Calculated properties

Task: estimate the HSE06 with independent particles result for CdIn4As4Se [R3m, #160] (wavelength: 1550).
Answer: electronic contribution to the relative permittivity from HSE06 bands at the independent-particle level 9.18